compound & symmetry & theory & mass density [g/cm³] & mean NN distance [Å] & cell parameter a [Å] & c [Å] & average of the 6 shortest interatomic distances from the Si site [Å] & measured \\
\hline
akimotoite (MgSiO3) & R-3 & DFT-PBEsol & 3.772 & 1.817 & 4.746 & 13.59 & 1.802 & density 3.795 g/cm³ (ilmenite structure, 298 K), a = 4.728, c = 13.559 Å (ilmenite type) \\